According to DFT-r2SCAN, Sc4GaB3O12 (P-1) has a density of 3.414 g/cm³, a mean distance to the nearest neighbour of 1.612 Å, a lattice constant a of 5.129 Å, a lattice constant b of 5.809 Å, a lattice constant c of 8.055 Å and a mean distance from the B site to its 6 nearest neighbours of 2.253 Å.
At the DFT-r2SCAN level, Ag2CdSnSe3S (Pm) shows a density of 5.446 g/cm³, a mean distance to the nearest neighbour of 2.540 Å, a lattice constant a of 7.027 Å, a lattice constant b of 4.142 Å, a lattice constant c of 7.498 Å and a β of the conventional cell of 90.62 °.